DFT results

N₂ as a molecular interstitial in an amorphous InGaZnO₄ model obtained by cooling at 270 K ps⁻¹, adjacent to a void, where the charge 0 state is an N₂ molecule with no metal bound to either N, Fermi energy at the conduction band edge, relative to gaseous N₂ by DFT-HSE06 (remark: a learned potential made the glass; not checked against measurements; without dispersion; one site in one model) → defect formation energy E^f[X^q] for q = 0 0.89 eV
CNH adsorbed on the Rh(111) surface precovered with 4.0 × 10^14 C atoms/cm², in-plane cell area 1.01 nm² by r²SCAN+rVV10//rev-vdW-DF2 (remark: the same calculation in rev-vdW-DF2 missed its lab check on clean surfaces; the slab's lower magnetic state isn't used) → E_form (ref. CH₄(g), NH₃(g), H₂(g)) 1.98 eV, ΔE_ads relative to the clean surface (positive = weaker adsorption) 0.32 eV
CH3CO adsorbed on Mo(321) by RPBE//rev-vdW-DF2 (remark: the same calculation in rev-vdW-DF2 missed its lab check) → E_form (ref. CH₄(g), H₂O(g), H₂(g)) 1.54 eV
interstitial O in amorphous In-Zn oxide (In:Zn = 1:5), at a site where it rests at charge 0 as a peroxide ion, with O bonded to Zn at 2.05 Å, In at 2.39 Å, and O bonded to Zn at 2.03 Å, Zn at 2.22 Å, Fermi level at the conduction band minimum, against ½O2 by DD-PBE0 (remark: a learned potential made the glass; not checked against measurements, and a related check on crystals missed; one site in one model) → defect formation energy E^f[X^q] for q = 0 0.42 eV, defect formation energy E^f[X^q] for q = -2 -1.03 eV
CH2CH2I adsorbed on W(110) by r²SCAN+rVV10//rev-vdW-DF2 (remark: the same calculation in rev-vdW-DF2 missed its lab check; some starts fell apart, so it may be short-lived) → E_form (ref. CH₄(g), HI(g), H₂(g)) -0.06 eV
Al(CH3CH(CH2)CH3)3I adsorbed on Al-terminated θ-CuAl2(001) by RPBE//rev-vdW-DF2 (remark: the same calculation in rev-vdW-DF2 missed its lab check) → formation energy relative to Al(s), CH₄(g), HI(g) and H₂(g) 8.58 eV
O₂ molecule at an interstitial site in amorphous InGaZnO with an In:Ga:Zn ratio of 3:1:1, void-adjacent site where it sits as triplet O₂ in charge state 0, neither O bonded to a metal, EF at the CBM, relative to O₂ gas by DFT-r2SCAN (remark: a learned potential made the glass; not checked against measurements, and a related check on crystals missed; without dispersion; one site in one model) → defect formation energy E^f[X^q] for q = 0 0.78 eV
AlCl₂ adsorbed on CoAl(110) exposing both Al and Co atoms by optB88-vdW//rev-vdW-DF2 (remark: the same calculation in rev-vdW-DF2 missed its lab check) → formation energy, ΔE_form, using solid Al, HCl gas and H₂ gas as references -4.00 eV